First-principles data

crystal	case	method	remark	result
amorphous SiO2 with 4.1 OH per nm²	reaction O-H* + SiH2(NEt2)2 → O-SiH(NEt2)2* + H2 (first ligand exchange), 1.45 nm² cell	RPBE//r²SCAN+rVV10	r2SCAN+rVV10 missed its lab check on barriers; one patch of a glass that a learned potential made	activation energy Ea measured from the adsorbed state 1.50 eV; barrier height measured from the separated reactants 1.73 eV; reverse activation energy relative to the adsorbed products 2.16 eV; overall barrier for reaction and desorption, taken as the largest uphill energy difference from any earlier to any later state 1.73 eV
otherwise clean silicon(001)-2×1, strained by −1.5% in-plane	reaction SiH2Cl* → SiH2* + Cl* (decomposition of an adsorbed fragment; the group's Cl moves to a surface Si atom that is three or more bonds from its site, and its Si atom bonds to a surface Si atom that is two bonds from its site) at the two atoms of one dimer (Si-SiH2Cl and Si-Cl), lateral cell area of 2.29 nm²	r²SCAN+rVV10	this method missed its lab check on barriers; a state with two lone dangling bonds may have a lower, spin-polarized form	activation energy Ea 0.55 eV; activation energy of the reverse reaction 1.20 eV